{"compound": "TiVB2", "space_group": "Pmc21", "system": "1 + 1 superlattice", "method": "DFT-PBEsol", "formation energy per atom [eV atom⁻¹]": -0.89}
{"compound": "tetragonal NbFe2Pt", "space_group": "P4/mmm", "method": "DFT (LDA)", "remark": "doubtful: it includes the strain energy of another functional's geometry", "formation energy per atom [eV atom⁻¹]": -0.30}
{"compound": "rhombohedral ZnSbP", "space_group": "R3m", "method": "MS0", "remark": "doubtful: it includes the strain energy of another functional's geometry", "formation energy per atom [eV atom⁻¹]": 0.24}
{"compound": "orthorhombic AgGaSeS", "space_group": "Pmm2", "system": "1 + 1 superlattice", "method": "optPBE-vdW", "formation energy per atom [eV atom⁻¹]": -0.49}
{"compound": "cubic LaFeAl3", "space_group": "Pm-3m", "method": "N12", "formation energy per atom [eV atom⁻¹]": -0.55}
{"compound": "tetragonal CaCoAuGe2", "space_group": "I-4m2", "method": "DFT-r2SCAN", "formation energy per atom [eV atom⁻¹]": -0.39}
{"compound": "Ti4CrMoCo2", "space_group": "P4/mmm", "system": "1 + 1 superlattice", "method": "DFT-r2SCAN", "remark": "doubtful: it includes the strain energy of another functional's geometry", "formation energy per atom [eV atom⁻¹]": -0.18}
{"compound": "orthorhombic NbPd2", "space_group": "Immm", "method": "DFT (LDA)", "formation energy per atom [eV atom⁻¹]": -0.49}
{"compound": "ScHfN2", "space_group": "P4/mmm", "method": "optB88-vdW", "remark": "doubtful: it includes the strain energy of another functional's geometry", "formation energy per atom [eV atom⁻¹]": -2.37}
{"compound": "trigonal BaZnBiH", "space_group": "P3m1", "method": "DFT-r2SCAN", "formation energy per atom [eV atom⁻¹]": -0.71}
{"compound": "hexagonal Co5Cu", "space_group": "P-6m2", "method": "DFT-PBEsol", "formation energy per atom [eV atom⁻¹]": 0.04}
{"compound": "trigonal Sr2Ag2PBi", "space_group": "P3m1", "method": "DFT (LDA)", "remark": "doubtful: it includes the strain energy of another functional's geometry", "formation energy per atom [eV atom⁻¹]": -0.66}
{"compound": "W2RhAg", "space_group": "P4/mmm", "method": "PET-MAD-S 1.6 (machine-learned potential)", "formation energy per atom [eV atom⁻¹]": 0.46}
{"compound": "cubic ScNi4Zn", "space_group": "F-43m", "method": "SevenNet-0 (machine-learned potential)", "formation energy per atom [eV atom⁻¹]": -0.40}
{"compound": "orthorhombic Hf2IrPdSi2", "space_group": "Pmc2_1", "system": "1 + 1 superlattice", "method": "optB86b-vdW", "remark": "doubtful: it includes the strain energy of another functional's geometry", "formation energy per atom [eV atom⁻¹]": -1.00}
{"compound": "tetragonal TaMoRh2", "space_group": "P4/mmm", "system": "1 + 1 superlattice", "method": "DFT-HSE06", "remark": "doubtful: it includes the strain energy of another functional's geometry", "formation energy per atom [eV atom⁻¹]": -0.40}
{"compound": "Rh3Pt", "space_group": "I4/mmm", "method": "rSCAN", "remark": "doubtful: it includes the strain energy of another functional's geometry", "formation energy per atom [eV atom⁻¹]": -0.02}
{"compound": "VMoNi4", "space_group": "Pmmn", "system": "2 + 2 superlattice", "method": "DFT-PBEsol", "formation energy per atom [eV atom⁻¹]": -0.20}
{"compound": "trigonal Rb2InGaAs2H2", "space_group": "P3m1", "system": "2 + 2 superlattice", "method": "DFT-HSE06", "formation energy per atom [eV atom⁻¹]": -0.41}
{"compound": "monoclinic Mg4Y6AlZn", "space_group": "P2/c", "system": "2 + 2 superlattice", "method": "SevenNet-l3i5 (machine-learned potential)", "formation energy per atom [eV atom⁻¹]": -0.21}
{"compound": "orthorhombic HfNbPt2Ge2", "space_group": "Pmn2_1", "method": "DFT-PBEsol", "formation energy per atom [eV atom⁻¹]": -0.78}
{"compound": "tetragonal MnSnNi6", "space_group": "P4/mmm", "system": "1 + 1 superlattice", "method": "MACE-MPA-0 (machine-learned potential)", "formation energy per atom [eV atom⁻¹]": -0.14}
{"compound": "NbMoN", "space_group": "P4/nmm", "method": "vdW-DF-cx", "remark": "doubtful: it includes the strain energy of another functional's geometry", "formation energy per atom [eV atom⁻¹]": -1.06}
{"compound": "A-type La2O3", "measured": "formation enthalpy = -1793 kJ/mol (trigonal)", "method": "DFT-r2SCAN", "formation energy per atom [eV atom⁻¹]": -3.69}